DFT results

When holes in Ba3WO6 (space group P-1) is calculated with r2SCAN + SOC, the maximum power factor per unit relaxation time (PF/τ) at 600 K is 12 ×10¹⁰ W/(m K² s) and the maximum power factor per unit relaxation time (PF/τ) at 900 K is 13 ×10¹⁰ W/(m K² s).
We ran HSE06 + SOC on positive charge carriers (holes) in RuSbAs (space group Pmn21, No. 31) and found that its maximum power factor per unit relaxation time (PF/τ) at 300 K is 33 ×10¹⁰ W/(m K² s), its maximum power factor per unit relaxation time (PF/τ) at 600 K is 90 ×10¹⁰ W/(m K² s) and its maximum power factor per unit relaxation time (PF/τ) at 900 K is 130 ×10¹⁰ W/(m K² s).
We ran HSE06 + SOC on positive charge carriers (holes) in pseudowollastonite-type SrGeO3 and found that its maximum power factor per unit relaxation time (PF/τ) at 600 K is 12 ×10¹⁰ W/(m K² s) and its maximum power factor per unit relaxation time (PF/τ) at 900 K is 12 ×10¹⁰ W/(m K² s).
We ran HSE06 + SOC on conduction electrons in BiSb3Te6 (space group R3m, No. 160) and found that its maximum power factor per unit relaxation time (PF/τ) at 900 K is 27 ×10¹⁰ W/(m K² s).
When positive charge carriers (holes) in Gd2S3-type Sc2O3 is calculated with r2SCAN + SOC, the maximum power factor per unit relaxation time (PF/τ) at 900 K is 45 ×10¹⁰ W/(m K² s).
When holes in C4H6FKN2O6S (space group P-1) is calculated with r2SCAN + SOC (remark: The holes are so heavy that they may hop rather than move in bands, which the calculation assumes), the maximum power factor per unit relaxation time (PF/τ) at 300 K is 3.3 ×10¹⁰ W/(m K² s), the maximum power factor per unit relaxation time (PF/τ) at 600 K is 2.5 ×10¹⁰ W/(m K² s) and the maximum power factor per unit relaxation time (PF/τ) at 900 K is 2.0 ×10¹⁰ W/(m K² s).
When conduction electrons in W3MoTe2Se6 (space group P-6m2, No. 187) is calculated with r2SCAN + SOC (remark: The undoped crystal's own electrons and holes change the coefficient by 10 μV/K or more up to 10¹⁹ per cm³ at 900 K, and the second set's often at heavier doping and lower temperature too. Those values hang on the gap, and on giving electrons and holes the same relaxation time. r2SCAN usually makes a gap too narrow. HSE06 gives these bands a gap of 1.08 eV), the maximum power factor per unit relaxation time (PF/τ) at 300 K is 23 ×10¹⁰ W/(m K² s), the maximum power factor per unit relaxation time (PF/τ) at 600 K is 50 ×10¹⁰ W/(m K² s) and the maximum power factor per unit relaxation time (PF/τ) at 900 K is 73 ×10¹⁰ W/(m K² s).
When electrons in cubic perovskite CsCaBr3 (space group Pm-3m) is calculated with HSE06 + SOC, the maximum PF/τ at 300 K with a Seebeck coefficient of at least 100 μV/K in magnitude is 2.4 ×10¹⁰ W/(m K² s).
We ran r2SCAN + SOC on conduction electrons in BaAgTeF (space group P4/nmm, No. 129) and found that its maximum power factor per unit relaxation time (PF/τ) at 300 K is 5.9 ×10¹⁰ W/(m K² s).
When positive charge carriers (holes) in InGaTeO6 (space group P-31c, No. 163) is calculated with r2SCAN + SOC (remark: The holes are so heavy that they may hop rather than move in bands, which the calculation assumes), the maximum power factor per unit relaxation time (PF/τ) at 900 K is 35 ×10¹⁰ W/(m K² s).
We ran HSE06 + SOC on positive charge carriers (holes) in RbKS (space group Pnma, No. 62) and found that its maximum power factor per unit relaxation time (PF/τ) at 300 K is 7.3 ×10¹⁰ W/(m K² s), its maximum power factor per unit relaxation time (PF/τ) at 600 K is 12 ×10¹⁰ W/(m K² s) and its maximum power factor per unit relaxation time (PF/τ) at 900 K is 12 ×10¹⁰ W/(m K² s).
When positive charge carriers (holes) in K3B6O10Cl (space group R3m, No. 160) is calculated with HSE06 + SOC (remark: The holes are so heavy that they may hop rather than move in bands, which the calculation assumes), the maximum power factor per unit relaxation time (PF/τ) at 300 K is 2.8 ×10¹⁰ W/(m K² s), the maximum power factor per unit relaxation time (PF/τ) at 600 K is 3.8 ×10¹⁰ W/(m K² s) and the maximum power factor per unit relaxation time (PF/τ) at 900 K is 4.0 ×10¹⁰ W/(m K² s).
We ran HSE06 + SOC on electrons in (NH4)2SrFe(CN)6 (space group P21/c) (remark: The electrons are so heavy that they may hop rather than move in bands, which the calculation assumes) and found that its maximum power factor per unit relaxation time (PF/τ) at 600 K is 9.1 ×10¹⁰ W/(m K² s) and its maximum power factor per unit relaxation time (PF/τ) at 900 K is 11 ×10¹⁰ W/(m K² s).
We ran r2SCAN + SOC on holes in KHCO3 (space group P21/c) (remark: The holes are so heavy that they may hop rather than move in bands, which the calculation assumes) and found that its maximum power factor per unit relaxation time (PF/τ) at 300 K is 9.4 ×10¹⁰ W/(m K² s).
We ran r2SCAN + SOC on positive charge carriers (holes) in β-InSe (space group P63/mmc, No. 194) (remark: The undoped crystal's own electrons and holes change the coefficient by 10 μV/K or more up to 10¹⁸ per cm³ at 900 K, and the second set's often at heavier doping and lower temperature too. Those values hang on the gap, and on giving electrons and holes the same relaxation time. r2SCAN usually makes a gap too narrow. HSE06 gives these bands a gap of 1.18 eV) and found that its maximum power factor per unit relaxation time (PF/τ) at 900 K is 23 ×10¹⁰ W/(m K² s).
When conduction electrons in Pb2ZrTiO6 (space group P4mm, No. 99) is calculated with HSE06 + SOC, the maximum power factor per unit relaxation time (PF/τ) at 300 K is 6.0 ×10¹⁰ W/(m K² s), the maximum power factor per unit relaxation time (PF/τ) at 600 K is 20 ×10¹⁰ W/(m K² s) and the maximum power factor per unit relaxation time (PF/τ) at 900 K is 36 ×10¹⁰ W/(m K² s).
When conduction electrons in Ba3AsN (space group C2/m, No. 12) is calculated with HSE06 + SOC, the maximum power factor per unit relaxation time (PF/τ) at 300 K is 8.0 ×10¹⁰ W/(m K² s), the maximum power factor per unit relaxation time (PF/τ) at 600 K is 24 ×10¹⁰ W/(m K² s) and the maximum power factor per unit relaxation time (PF/τ) at 900 K is 45 ×10¹⁰ W/(m K² s).
We ran r2SCAN + SOC on conduction electrons in SiC (space group P63mc, No. 186) and found that its maximum power factor per unit relaxation time (PF/τ) at 300 K is 9.4 ×10¹⁰ W/(m K² s), its maximum power factor per unit relaxation time (PF/τ) at 600 K is 28 ×10¹⁰ W/(m K² s) and its maximum power factor per unit relaxation time (PF/τ) at 900 K is 49 ×10¹⁰ W/(m K² s).
When holes in SrCa2PN (space group P4/mmm) is calculated with HSE06 + SOC, the maximum PF/τ at 300 K with a Seebeck coefficient of at least 100 μV/K in magnitude is 2.9 ×10¹⁰ W/(m K² s) and the maximum PF/τ at 600 K with a Seebeck coefficient of at least 100 μV/K in magnitude is 17 ×10¹⁰ W/(m K² s).
We ran r2SCAN + SOC on holes in WMo3S8 (space group P-6m2) (remark: The undoped crystal's own electrons and holes change the coefficient by 10 μV/K or more up to 10¹⁸ per cm³ at 900 K, and the second set's often at heavier doping and lower temperature too. Those values hang on the gap, and on giving electrons and holes the same relaxation time. r2SCAN usually makes a gap too narrow) and found that its maximum PF/τ at 300 K with a Seebeck coefficient of at least 100 μV/K in magnitude is 2.5 ×10¹⁰ W/(m K² s), its maximum PF/τ at 600 K with a Seebeck coefficient of at least 100 μV/K in magnitude is 8.1 ×10¹⁰ W/(m K² s) and its maximum PF/τ at 900 K with a Seebeck coefficient of at least 100 μV/K in magnitude is 18 ×10¹⁰ W/(m K² s).
We ran HSE06 + SOC on positive charge carriers (holes) in SiAs4Te7 (space group P-3m1, No. 164) and found that its maximum power factor per unit relaxation time (PF/τ) at 300 K is 30 ×10¹⁰ W/(m K² s) and its maximum power factor per unit relaxation time (PF/τ) at 600 K is 34 ×10¹⁰ W/(m K² s).
When positive charge carriers (holes) in BaDy2PdO5 (space group P4/mbm, No. 127) is calculated with HSE06 hybrid DFT, the maximum power factor per unit relaxation time (PF/τ) at 300 K is 31 ×10¹⁰ W/(m K² s), the maximum power factor per unit relaxation time (PF/τ) at 600 K is 56 ×10¹⁰ W/(m K² s) and the maximum power factor per unit relaxation time (PF/τ) at 900 K is 64 ×10¹⁰ W/(m K² s).
When conduction electrons in Ca2BN2Cl (space group Pnma, No. 62) is calculated with r2SCAN + SOC, the maximum power factor per unit relaxation time (PF/τ) at 600 K is 19 ×10¹⁰ W/(m K² s).
We ran HSE06 + SOC on holes in CaSnO3 (space group Cmcm) and found that its maximum power factor per unit relaxation time (PF/τ) at 300 K is 29 ×10¹⁰ W/(m K² s), its maximum power factor per unit relaxation time (PF/τ) at 600 K is 48 ×10¹⁰ W/(m K² s) and its maximum power factor per unit relaxation time (PF/τ) at 900 K is 54 ×10¹⁰ W/(m K² s).
We ran r2SCAN + SOC on holes in HfTe5 (space group Cmcm) (remark: The undoped crystal's own electrons and holes change the coefficient by 10 μV/K or more up to 10¹⁹ per cm³ at 300 K, up to 10²⁰ at 600 K and up to 10²⁰ at 900 K, and the second set's often at heavier doping and lower temperature too. Those values, of which some even have their sign reversed, hang on the overlap, and on giving electrons and holes the same relaxation time. r2SCAN can close a real gap. HSE06 gives these bands a gap of 0.06 eV) and found that its maximum PF/τ at 300 K with a Seebeck coefficient of at least 100 μV/K in magnitude is 8.2 ×10¹⁰ W/(m K² s) and its maximum PF/τ at 600 K with a Seebeck coefficient of at least 100 μV/K in magnitude is 27 ×10¹⁰ W/(m K² s).
We ran HSE06 + SOC on conduction electrons in LaAuSb2 (space group P4/nmm, No. 129) and found that its maximum power factor per unit relaxation time (PF/τ) at 300 K is 5.7 ×10¹⁰ W/(m K² s), its maximum power factor per unit relaxation time (PF/τ) at 600 K is 17 ×10¹⁰ W/(m K² s) and its maximum power factor per unit relaxation time (PF/τ) at 900 K is 24 ×10¹⁰ W/(m K² s).
When holes in Ba4AsPO (space group Cmcm) is calculated with r2SCAN + SOC (remark: The undoped crystal's own electrons and holes change the coefficient by 10 μV/K or more up to 10¹⁸ per cm³ at 900 K, and the second set's often at heavier doping and lower temperature too. Those values hang on the gap, and on giving electrons and holes the same relaxation time. r2SCAN usually makes a gap too narrow. HSE06 gives these bands a gap of 1.19 eV), the maximum power factor per unit relaxation time (PF/τ) at 900 K is 39 ×10¹⁰ W/(m K² s).
We ran HSE06 + SOC on conduction electrons in ZnPtTeO6 (space group P-31c, No. 163) and found that its maximum power factor per unit relaxation time (PF/τ) at 300 K is 11 ×10¹⁰ W/(m K² s), its maximum power factor per unit relaxation time (PF/τ) at 600 K is 23 ×10¹⁰ W/(m K² s) and its maximum power factor per unit relaxation time (PF/τ) at 900 K is 31 ×10¹⁰ W/(m K² s).
When conduction electrons in lonsdaleite Ge is calculated with HSE06 + SOC, the maximum PF/τ at 300 K with a Seebeck coefficient of at least 100 μV/K in magnitude is 2.8 ×10¹⁰ W/(m K² s).
When positive charge carriers (holes) in Sr2ScTaS6 (space group P21/c, No. 14) is calculated with HSE06 + SOC, the maximum power factor per unit relaxation time (PF/τ) at 600 K is 16 ×10¹⁰ W/(m K² s) and the maximum power factor per unit relaxation time (PF/τ) at 900 K is 29 ×10¹⁰ W/(m K² s).
We ran HSE06 + SOC on holes in WMo2Se6 (space group P3m1) and found that its maximum power factor per unit relaxation time (PF/τ) at 300 K is 3.6 ×10¹⁰ W/(m K² s), its maximum power factor per unit relaxation time (PF/τ) at 600 K is 11 ×10¹⁰ W/(m K² s) and its maximum power factor per unit relaxation time (PF/τ) at 900 K is 23 ×10¹⁰ W/(m K² s).
We ran r2SCAN + SOC on positive charge carriers (holes) in Ba2CaP2 (space group P21/c, No. 14) and found that its maximum power factor per unit relaxation time (PF/τ) at 300 K is 9.1 ×10¹⁰ W/(m K² s), its maximum power factor per unit relaxation time (PF/τ) at 600 K is 11 ×10¹⁰ W/(m K² s) and its maximum power factor per unit relaxation time (PF/τ) at 900 K is 12 ×10¹⁰ W/(m K² s).